First-principles data

We ran r2SCAN on the (100) facet of Pb2CuBS4 in I-4, no. 82 and found that its surface energy is 0.11 J/m2. When Sc6Pd7Al16 in R3m is calculated with r2SCAN, the formation energy is -0.71 eV/atom. When Sr3Ga3Ge2SbO14 in P321 is calculated with r2SCAN, the formation energy is -2.38 eV/atom. When TiTa4N5 in R-3m, no. 166 is calculated with r2SCAN, the shear modulus is 223 GPa and the Young's modulus is 550 GPa. When HfAg in Cmcm, no. 63 is calculated with r2SCAN (remark: the magnetic order is undecided), the magnetic moment is 0.00 μB/atom. When the (101) facet of LuAgSe2 in Pnma, no. 62 is calculated with r2SCAN (remark: perhaps lowered by a distortion), the surface energy is 0.47 J/m2. We ran r2SCAN on ScTi4N4 in C2/c and found that its volume is 10.9 Å³/atom. We ran r2SCAN on InMo3O6 in P1, no. 1 and found that its bulk modulus is 55 GPa. When the (001) facet of ordered AcGa0.5Al0.5O3 in P4/mmm, no. 123 is calculated with r2SCAN, the surface energy is 1.73 J/m2. When La2Zn3Cl12 in C2/c, no. 15 is calculated with r²SCAN+rVV10, the density is 3.50 g/cm³, the energy above competing phases is 57 meV/atom and the cohesive energy is 3.77 eV/atom. When Co21Cu6Al25Ge2 in Cmmm is calculated with r2SCAN (remark: the magnetic order is undecided), the magnetic moment is 0.00 μB/atom. When YAgTe2 in P-42_1m, no. 113 is calculated with a fit to the RPA's screening (on r²SCAN's bands), the inverse range of the screening is 1.23 Å⁻¹. We ran HSE06 on Li2LuYTe4 in P2/m, no. 10 and found that its calculated band gap is 1.08 eV. We ran HSE06 on Rb3AlP2 in Ibam, no. 72 and found that its calculated band gap is 1.29 eV. When Al2Te3 in P42/mnm is calculated with r2SCAN, the magnetic moment is 0.00 μB/atom. When the (110) facet of η-AuSn4 in Ccce, no. 68 is calculated with r2SCAN (remark: perhaps lowered by a distortion), the surface energy is 0.42 J/m2.